First-principles data

We ran DD-PBE0 on HSE06 geometries on a Zn dopant on a Si site (Zn_Si) in sinoite (Si₂N₂O) (charge 0, spin 1, about C1 symmetry, nucleus: Si with 1 O at 1.62 Å and 3 N at 1.71 to 1.74 Å, 1.74 Å from the atom with the most spin, mean of 2 alike) (remark: the isotropic part lacks core polarization) and found that its ²⁹Si isotropic hyperfine coupling constant is 14.1 MHz and its anisotropic HF interaction constant b for ²⁹Si (defined by A∥ = a + 2b) is 0.11 MHz. When interstitial Zr (Zrᵢ) in Si (charge +1, spin 3/2, about Td symmetry, nucleus: Si with 4 Si at 2.34 to 2.47 Å and 1 Zr at 2.81 Å, 2.81 Å from the atom with the most spin, mean of 6 alike) is calculated with r²SCAN on HSE06 geometries (remark: the isotropic part lacks core polarization), the ²⁹Si isotropic hyperfine coupling constant is -2.91 MHz and the anisotropic HF interaction constant b for ²⁹Si (defined by A∥ = a + 2b) is -4.26 MHz. When interstitial C in alpha-quartz SiO2 [P3221] (charge +1, spin 1/2, about C1 symmetry, nucleus: Si with 3 O at 1.58 to 1.59 Å and 1 C at 2.00 Å, 2.64 Å from the atom with the most spin) is calculated with r²SCAN on HSE06 geometries (remark: a lower, rearranged state exists; the isotropic part lacks core polarization), the ²⁹Si isotropic hyperfine coupling constant is -167 MHz and the anisotropic HF interaction constant b for ²⁹Si (defined by A∥ = a + 2b) is -14.9 MHz. We ran HSE06 on interstitial H next to interstitial H in β-Si3N4 [P63/m] (charge -1, spin 1/2, about Cs symmetry, nucleus: Si with 4 N at 1.71 to 1.74 Å, 5.58 Å from the atom with the most spin) (remark: this charge is never the stable one; the isotropic part lacks core polarization) and found that its ²⁹Si isotropic hyperfine coupling constant is -11.2 MHz and its anisotropic HF interaction constant b for ²⁹Si (defined by A∥ = a + 2b) is -0.60 MHz. We ran DD-PBE0 on HSE06 geometries on interstitial W in 4H-SiC [P63mc] (4H polytype, charge +3, spin 1/2, about Cs symmetry, nucleus: Si with 4 C at 1.83 to 1.99 Å and 1 W at 2.50 Å, 2.5 Å from the atom with the most spin, mean of 2 alike) (remark: the isotropic part lacks core polarization) and found that its ²⁹Si isotropic hyperfine coupling constant is 11.4 MHz and its anisotropic HF interaction constant b for ²⁹Si (defined by A∥ = a + 2b) is -1.14 MHz.